According to r2SCAN+D3(BJ), rhombohedral Pd2S3 (palladium sulfide) (R-3m) (pressure: 4.5 GPa) has a mean atomic volume of 16.2 Å3/atom.